Simulation summary

## the reaction HCHO* → HCO* + H* on Ru(0001) precovered with 0.6 cymene per nm², 1.59 nm² cell, cymene: p-cymene
optB88-vdW//rev-vdW-DF2 results
remark: the same calculation in rev-vdW-DF2 missed its lab check on clean surfaces' barriers; the clean surface's cell may differ in width
difference in gas-referenced transition-state energy between the covered and clean surfaces (covered − clean): -0.09 eV

## the reaction Mo(CH2CHCH2)Cp(CO)2* → Mo(CH2CHCH2)(CO)2* + (Cp)* on Mo(321) precovered with 1.8 (Cp) per nm², 1.67 nm² cell
RPBE//rev-vdW-DF2 results
remark: the barrier may be far too high, as the path may not begin at the reactant's lowest pose; a lower path, on which other bonds change too, may exist; the clean surface was searched harder than the layer; only an estimate, as no saddle converged
difference in gas-referenced transition-state energy between the covered and clean surfaces (covered − clean): 5.49 eV